Computed values

We ran vdW-DF-cx on Fe2Y4Cd3 (P2/m) (spin-unpolarized) (remark: doubtful: it includes the strain energy of another functional's geometry) and found that its energy relative to the ferromagnetically initialized state is 74.73 meV per Fe atom.